Simulation summary

Calculations on trigonal tellurium (ε_[1-100] = +1.5%, uniaxial) with PBEsol yield a cell parameter a of 4.364 Å, a c of 5.927 Å, a mass density of 6.561 g/cc, a mean NN distance of 2.905 Å, a shortest Te–neighbor distance in the first coordination shell of 2.904 Å and a longest Te–neighbour distance in the first coordination sphere of 2.908 Å. In the lab, unstrained Te (A8, P3121) shows a density of 6.23 g/cm³ (X-ray). In the lab, unstrained Te (hexagonal, P3121) shows a = 4.45, c = 5.92 Å. With PET-OMat-S (machine-learned potential), we obtain for AgInNCl (R3m, #160) (remark: doubtful: it includes the strain energy of another functional's geometry) a heat of formation of -0.04 eV/atom. Calculations on ZrGe2SiS8 (C2/m, #12) with r²SCAN yield an electronic DOS in a window of about ±0.4 eV centered on the Fermi energy of 0.097 states/eV per atom. Calculations on Pd4GeSi (C2/m, #12) (-1.2% isotropic strain within the (001) plane) with MACE-MPA-0 (machine-learned potential) (remark: doubtful) yield a strain energy per atom of 2.514 meV atom⁻¹ and an average in-plane normal stress (+ tensile, − compressive) of -2.053 GPa. With r2SCAN+SOC, we obtain for WRuN (P4/nmm) (+2.4% uniaxial strain along [100]) a volume of 11.6 Å^3/atom. With r²SCAN, we obtain for LaTlSSe (R3m, #160) an average electron effective mass of 1.01 m_0. Calculations on YbMg2SbBi (P3m1) (-2.25% uniaxial strain along [0001]) with PBE yield a volume of 29.0 Å^3/atom. With MACE-MPA-0+D3(BJ) (machine-learned potential), we obtain for Hf2SSe3 (P3m1, #156) (-1.5% biaxial strain in (0001), no Poisson relaxation) a lowest zone-center optical phonon frequency (negative if imaginary) of 25.17 cm-1. With PET-OMat-S (machine-learned potential), we obtain for MnFeAl2 (P4/mmm, #123) an elastic constant C44 of 130.3 GPa, a VRH Poisson's ratio of 0.258, a longitudinal sound speed in the polycrystalline material of 6.966 km/s, a transverse elastic wave velocity in the polycrystal of 3.981 km/s and a Debye temperature from elastic constants of 569.8 K. With PBE+D3(BJ), we obtain for CdSnO2 (I4mm, #107) (remark: without LO-TO splitting) a highest optical phonon frequency at Γ of 502 cm-1. Calculations on TiCoGa5 (P4/mmm, #123) (ε_[001] = +1%, uniaxial) with PBE yield an average strain perpendicular to the loading direction of -0.301 %. Calculations on Mg5Zn3O8 (R3m) (-0.5% biaxial strain in the (0001) plane) with SevenNet-0 (machine-learned potential) yield a strain energy per atom of 0.517 meV atom⁻¹ and an average in-plane normal stress (+ tensile, − compressive) of -1.687 GPa. Calculations on Fe2Pt3Co3 (P4mm, #99) with MACE-MPA-0 (machine-learned potential) yield a G_Hill of 93.50 GPa, an E_VRH of 245.6 GPa, an elastic constant C11 of 306.9 GPa, an elastic constant C12 of 170.2 GPa, an elastic constant C13 of 182.3 GPa and an elastic constant C33 of 289.2 GPa. Calculations on B2 IrAl (Pm-3m, #221) (ε_[111] = -3%, uniaxial) with MACE-MPA-0 (machine-learned potential) yield a lowest zone-center optical phonon frequency (negative if imaginary) of 247.6 cm-1. Calculations on zinc silicon nitride (ZnSiN2) (P21/c, #14) with PBE+D3 (remark: doubtful: it includes the strain energy of another functional's geometry) yield an energy relative to the Pna21 phase of 94.01 meV atom⁻¹. Calculations on CdBrI (P3m1, #156) with LDA yield a computed E_g^dir of 1.889 eV.